Pt overlayer on Ru(0001) (+2% applied strain) by our DFT code (PBE) -> d-band center εd -2.58 eV, minimum site-exchange energy with the second layer 0.78 eV, deviation of OH above the scaling line 0.00 eV, oxygen reduction reaction (ORR) overpotential 0.745 V
AgNbO(SeO3)2 (Cmcm) by HSE06+D3 -> magnetization M 0.0 Bohr magnetons per atom
Li2CN2 (I4/mmm) by r2SCAN+rVV10 -> magnetization M 0.0 Bohr magnetons per atom
Lu3InTe5 (P21/m) by r2SCAN+rVV10 -> theoretical density 7.17 g/cm³, cohesive energy Ec 4.51 eV/atom
gamma-iron disilicide by PBE -> theoretical density 4.76 g/cm³, decomposition energy (negative if stable) 187 meV per atom, cohesive energy Ec 4.93 eV/atom, density of states at the Fermi level 0.88 per eV per atom [measured: FeSi2 (Cmce): density 4.9 g/cm³ (300 K)]
WSe2, doped with 10^20.6 cm⁻³ Ta, grown at 950 °C with anion share 0.6 by VASP (PBEsol) (remark: an upper limit) -> log10(compensating charge concentration [cm^-3]) 12
SnMe(N1CCC1)3, 200 °C by our DFT code (PBE-D3) -> E_saddle (oxide) -0.71 eV, oxide-surface reaction energy -0.69 eV, log₁₀ of the selectivity S for oxide 4.71, log₁₀ of the exposure needed for conformal coating of the hole (Pa·s) 1.55, log10 of the coated area fraction on the slower surface -0.16
1T-rhodium ditelluride, (0001)-oriented surface by PET-MAD, on a structure that it relaxed and DFT didn't -> O adsorption energy from a machine-learned potential (structure relaxed with the same potential) 1.92 eV, MLIP adsorption energy of OH (MLIP-relaxed structure) 0.73 eV, ΔE_ads(O) − ΔE_ads(OH) (MLIP energies, MLIP-relaxed geometry) 1.19 eV
threefold N beside Nb in HfO2, 2 nm on 1.6 nm of SiO2 by VASP (HSE06 single points, Freysoldt) -> log₁₀(ΔVth/mV) -0.666, log₁₀ of the gate current density Jg in A/cm² -3.64, log₁₀ RTN (µV) 1.95
Sr2Pd2Cd intermetallic (Immm, No. 71), (112)-oriented surface by r²SCAN -> E_vac − EF 2.9 eV
LiRhO2 (P-3m1) by r2SCAN+rVV10 -> magnetization M 0.0 Bohr magnetons per atom
Heusler MgPd2In by r²SCAN -> magnetization M 0.0 Bohr magnetons per atom
SiO2 (ATO, 402 K, 4 bar), 20% Xe in Kr by VASP (PBE-TS) -> gas selectivity 9.11
ordered W0.5Mo0.5O3 (Pmn2_1, No. 31) by r²SCAN -> magnetization M 0.0 Bohr magnetons per atom
calcium bismuth fluoride Ca2BiF (P2_1/c, No. 14) by r2SCAN+rVV10 -> volume 26 Å³/atom
GdPtPb intermetallic (P-62m, No. 189) by r²SCAN -> volume 23 Å³/atom